DFT results

At the PET-OMAD-S (machine-learned potential) level, TiHfZr7 (space group P-6m2) shows a bulk modulus B0 of 97 GPa. At the SevenNet-0 (machine-learned potential) level, the hafnium tin germanide Hf4SnGe (space group P4/mcc, tetragonal) shows a shear modulus (VRH average) of 34.81 GPa, an aggregate Young's modulus Y (VRH) of 94.90 GPa, an elastic stiffness c11 of 153.3 GPa, an elastic stiffness c12 of 102.6 GPa, an elastic stiffness c13 of 95.33 GPa and an elastic stiffness c33 of 148.6 GPa. At the PET-OMAD-S (machine-learned potential) level, Ba4CuAu2Zn intermetallic (space group Cm, monoclinic) shows a cell volume per atom of 32.0 Å3/atom. At the r2SCAN meta-GGA level, the (010) facet of ytterbium bromide YbBr2 (space group Pbca, orthorhombic) (13.5 Å film) shows a CBM depth below vacuum of 3.53 eV. According to HSE06 hybrid DFT, the (010) facet of NiAgIn2 intermetallic (space group Imm2, orthorhombic) (4.3 Å film) (remark: doubtful: it includes the strain energy of another functional's geometry) has a surface energy γ of 0.85 J/m^2. According to r2SCAN meta-GGA, a Sb-for-Ge substitution in manganese cobalt germanide Mn2Co3Ge (space group P-3m1, trigonal) (1 in 6) has a density of electronic states g(E) within roughly 0.4 eV on either side of the Fermi level of 0.501 states/eV per atom, an electron spin polarization in an energy window around EF of 57.39 %, a total magnetic moment per cell of 55.07 μ_B and a largest atomic spin magnetic moment of 3.266 μ_B. According to r2SCAN meta-GGA, an Ag-for-Mn substitution (site 1 of 2) in manganese iron tantalum oxide Mn2FeTaO6 (space group R3, rhombohedral) (1 in 8) has a calculated widest band gap in the vicinity of the Fermi level of 0.554 eV and a calculated highest occupied to lowest unoccupied eigenvalue gap of 0.000 eV. According to HSE06 hybrid DFT, a Cd-for-Al substitution (next to 8 Al and 4 Ti) in TiTaAl4 intermetallic (space group I-4m2, tetragonal) (1 in 16) (remark: doubtful: it includes the strain energy of another functional's geometry) has an energy of substitution of 0.90 eV. At the r2SCAN meta-GGA level, neutral F in an interstitial position in hafnium zirconium titanium oxide Hf2ZrTiO8 (space group P-42m, tetragonal) (24-atom cell) shows a calculated widest band gap in the vicinity of the Fermi level of 3.738 eV and a calculated highest occupied to lowest unoccupied eigenvalue gap of 0.000 eV. At the DFT (PBEsol) level, a neutral missing vanadium atom in Hf3VCN3 (space group Amm2, orthorhombic) (32-atom cell) (remark: doubtful) shows a density of electronic states g(E) within roughly 0.4 eV on either side of the Fermi level of 0.295 states/eV per atom, an electron spin polarization in an energy window around EF of 4.50 %, a total magnetic moment per cell of 0.216 μ_B and a largest atomic spin magnetic moment of 0.852 μ_B. At the r²SCAN+rVV10 level, the (11-20) facet of thallium cadmium chromium chloride TlCdCrCl6 (space group P312, trigonal) (9.7 Å film) shows a total magnetic moment per atom of 0.33 μB per atom. According to MS-B86bl, the indium tin selenide InSn2Se4 (space group I-42d, tetragonal) has a density of electronic states g(E) within roughly 0.4 eV on either side of the Fermi level of 0.269 states/eV per atom. At the rMS-RPBEl level, CoNiMn2 intermetallic (space group P4/mmm, tetragonal) shows a total magnetic moment per atom of 2.27 μB per atom. According to DFT (PBEsol), a neutral Pd-on-vanadium antisite in VPd4Cu3 intermetallic (space group Pmma, orthorhombic) (32-atom cell) has a density of electronic states g(E) within roughly 0.4 eV on either side of the Fermi level of 0.724 states/eV per atom, an electron spin polarization in an energy window around EF of 3.84 %, a total magnetic moment per cell of 0.556 μ_B and a largest atomic spin magnetic moment of 0.320 μ_B. At the MACE-MPA-0 (machine-learned potential) level, Ag6SnSO8 (space group I41/amd) shows a cell volume per atom of 15.3 Å3/atom. According to DFT (PBEsol), a F-for-N substitution (next to 2 Hf, 3 Nb and 1 Zr) in hafnium zirconium niobium nitride HfZrNb2N4 (space group C2/m, monoclinic) (6.25% F) has a density of electronic states g(E) within roughly 0.4 eV on either side of the Fermi level of 0.300 states/eV per atom. According to PBEsol+DMFT, the thallium nickel gallium fluoride TlNiGaF6 (space group P312, trigonal) has a largest long-lived d-shell local moment in the paramagnetic state of 1.934 μ_B and a largest instantaneous d-shell moment m_inst of 1.951 μ_B. According to HSE06 hybrid DFT, the (100) facet of EuZn2Sn2 intermetallic (space group P4/nmm, tetragonal) (9.1 Å film) (remark: doubtful: it includes the strain energy of another functional's geometry) has a surface energy γ of 0.58 J/m^2. According to DFT (PBEsol), the (100) surface of Na2AgCl3 (space group I4/mmm) (7.8 Å film) has a surface energy γ of 0.31 J/m^2. According to HSE06+D3(BJ), a neutral Te vacancy (site 5 of 5) in Zr2Pd3Te10 (space group P-1) (30-atom cell, from the pure elements) (remark: doubtful: it includes the strain energy of another functional's geometry) has a defect formation energy of 1.50 eV. According to DD-r²SCANH, a neutral Pb-on-P antisite in PbGeP2O8 (space group C2/c, monoclinic) (48-atom cell) has a calculated highest occupied to lowest unoccupied eigenvalue gap of 3.006 eV, a total magnetic moment per cell of 1 μ_B and a largest atomic spin magnetic moment of 0.574 μ_B. At the r2SCAN meta-GGA level, a neutral missing Cu atom in PtCuAl6 intermetallic (space group P4/mmm, tetragonal) (32-atom cell) shows a density of electronic states g(E) within roughly 0.4 eV on either side of the Fermi level of 0.349 states/eV per atom. At the DFT (PBEsol) level, a neutral Se vacancy (site 4 of 7) in Mg2Cd4ZnSe7 (space group R3m) (42-atom cell) shows a calculated widest band gap in the vicinity of the Fermi level of 1.045 eV and a calculated highest occupied to lowest unoccupied eigenvalue gap of 1.045 eV. According to N12, a neutral Te-on-Se antisite in a sheet of W2SeTe3 (36-atom cell) (remark: doubtful) has a vacuum work function of 4.01 eV. At the HSE06 hybrid DFT level, the (100) facet of MgAl2GeN4 (space group I-42m, tetragonal) (9.0 Å film) shows a calculated Eg of 0.83 eV. According to r2SCAN meta-GGA, a Bi-for-Sb substitution in uranium palladium antimonide U3Pd3Sb4 (space group I-43d, cubic) (1 in 16) has a total magnetic moment per cell of 24 μ_B and a largest atomic spin magnetic moment of 2.095 μ_B. At the r2SCAN meta-GGA level, a Ge-for-P substitution (site 1 of 2) in Al2NP (space group Cm, monoclinic) (1 in 8) (remark: doubtful) shows a total magnetic moment per cell of 0.333 μ_B and a largest atomic spin magnetic moment of 0.070 μ_B. According to rVV10, neutral F in an interstitial position in vanadium telluride V2Te9 (space group C2/c, monoclinic) (44-atom cell) has a density of electronic states g(E) within roughly 0.4 eV on either side of the Fermi level of 0.457 states/eV per atom, an electron spin polarization in an energy window around EF of 5.32 % and a largest atomic spin magnetic moment of 1.163 μ_B. At the DFT (PBEsol) level, La2BiSbO8 (space group I-4, tetragonal) shows a calculated Eg of 1.43 eV. According to HSE06 hybrid DFT, a neutral Te-on-Se antisite in a sheet of In2TeSe (36-atom cell) (remark: doubtful) has a CBM depth below vacuum of 4.12 eV. At the HSEsol+SOC level, the (001) facet of Au2Cu intermetallic (space group I4/mmm, tetragonal) (22.9 Å film) (remark: doubtful: it includes the strain energy of another functional's geometry) shows a surface energy γ of 1.03 J/m^2. According to EAM (force field), the (010) facet of W3Ag intermetallic (space group Immm, orthorhombic) (4.4 Å film) has a surface energy γ of 1.69 J/m^2.